## MgZn3SeTe3 (R3m)
B1WC results
computed E_g (direct): 2.311 eV